Q: What does HSE give for Cs2GeBr4ClI in I4mm?
A: The electron effective mass m* is 0.47 m_0.

Q: What does HSE give for Cd2HgS2Te in Imm2?
A: The electron effective mass m* is 0.10 m_0.